Calculations on a hafnium-on-scandium antisite defect in CuScHfSe4 [Imma] with HSE06 (remark: further charges may be stable) yield a charge-state transition level (1+/0) referenced to the VBM of 0.59 eV and a charge-state transition level (1+/0) under the CBM of 0.00 eV.
With HSE06, we obtain for cadmium-site erbium in ordered Cd0.25Zn0.75Se [P-43m] (remark: 4f levels left out) a charge-state transition level (1+/0) referenced to the VBM of 2.08 eV and a charge-state transition level (1+/0) under the CBM of 0.02 eV.
Calculations on lanthanum-site magnesium in La2ZnPdO6 [P21/c] with r²SCAN with HSE06 band edges yield a charge-state transition level (1+/1−) referenced to the VBM of 0.44 eV and a charge-state transition level (1+/1−) under the CBM of 2.50 eV.
With HSE06, we obtain for the oxygen–silicon complex (O_i–Si_La) in hexagonal lanthanum oxide [P-3m1] a charge-state transition level (3+/2+) referenced to the VBM of 0.55 eV, a charge-state transition level (3+/2+) under the CBM of 4.76 eV, a charge-state transition level (2+/1+) referenced to the VBM of 1.05 eV, a charge-state transition level (2+/1+) under the CBM of 4.26 eV, a charge-state transition level (1+/1−) referenced to the VBM of 1.67 eV and a charge-state transition level (1+/1−) under the CBM of 3.63 eV.